Simulation summary

crystal	system	method	remark	Bader charge on the reacting C atom in the transition state [e]	Bader charge on the reacting H atom in the transition state [e]
Ru(0001) (clean surface)	reaction BuCHCH2 → C6H11* + H* (by C-H scission; BuCHCH2 = 1-hexene), 1.01 nm² surface unit cell	r2SCAN+rVV10	-	-0.39	-0.04
bare W(110)	reaction HfCp(NMe2)3 → C11H22HfN3* + H* (by C-H scission; HfCp(NMe2)3 = (cyclopentadienyl)tris(dimethylamido)hafnium) at a full inhibitor layer of methanesulfonic acid (bound by MeSO3H → CH3SO3* + ½ H2; 6.1 per nm²), less one molecule per cell,, 1.48 nm² cell	r2SCAN+rVV10	the inhibitors move aside, over an unknown barrier	-0.34	-0.14
bare Mo(110)	reaction BuNH2 → C4H10N* + H* (by C-H scission; BuNH2 = butylamine), 1.12 nm² cell	r2SCAN+rVV10	-	-0.20	-0.20